First-principles data

Sb2O2S [Pnnm] was studied in DFT-PBEsol, where its formation energy equals -0.94 eV per atom.